Computed values

crystal & space group & theory & average DOS within approximately ±0.2 eV of the Fermi level [states/eV per atom] \\
\hline
monoclinic In$_3$GaN$_2$Sb$_2$ & No. 12 & HSE06 & 0.173 \\